Calculations on the (10-10) surface of La3In2Ga (P-3m1) (18.8 Å film) with DFT (PBEsol) yield a density of states within about 0.2 eV of the Fermi energy of 0.655 states/eV per atom.
With HSE03, we obtain for In2Se (C2/m) a density of states within about 0.4 eV of the Fermi energy of 0.165 states/eV per atom.